Crystal; Symmetry; Method; Remark; Highest zone-center phonon [cm⁻¹]
IrIn2O6; P42/mnm; MACE-MPA-0 (machine-learned potential); without LO-TO splitting; 682